First-principles data

We ran PBEsol on SrV2O6 (C2/m, no. 12) (remark: doubtful) and found that its mean electron mass is 5.32 electron masses.
We ran r²SCAN+D4 on Ca2AsF (Pmmn, no. 59) and found that its mean electron mass is 0.32 electron masses.
We ran mBJ on CaLaNS (R3m, no. 160) and found that its mean electron mass is 0.77 electron masses.
We ran optPBE-vdW on CuAgS2C2O6F6 (R3, no. 146) and found that its mean electron mass is 1.08 electron masses.
When Sr3BN3 (P4/mmm) is calculated with HSE06, the mean electron mass is 0.33 electron masses.
We ran TPSS on NaLiSe (P42/mmc, no. 131) and found that its mean electron mass is 0.26 electron masses.
When Na2Li2TiO4 (C2/m, no. 12) is calculated with TASK (remark: doubtful), the mean electron mass is 1.91 electron masses.
When CsLiS (R-3m, no. 166) is calculated with r²SCAN, the mean electron mass is 0.49 electron masses.
When Ag2ScInBr6 (R3, no. 146) is calculated with r²SCAN, the mean electron mass is 1.39 electron masses.
We ran LDA on LaSbS2F2 (Pmn21, no. 31) and found that its mean electron mass is 0.53 electron masses.
When NaSrSb (F-43m, no. 216) is calculated with LDA, the mean electron mass is 0.17 electron masses.
We ran AM05 on Ga4BAs5 (I-4m2) and found that its mean electron mass is 0.07 electron masses.
When Ra2LaSbO6 (R-3, no. 148) is calculated with PBEsol, the mean electron mass is 0.36 electron masses.
We ran r²SCAN on Pb3SnSTe3 (R3m, no. 160) and found that its mean electron mass is 0.15 electron masses.
When Ba3Hf2TiO9 (P-3m1) is calculated with PBEsol, the mean electron mass is 0.65 electron masses.
We ran AM05 on PbMg2SeTe2 (Cm, no. 8) and found that its mean electron mass is 0.62 electron masses.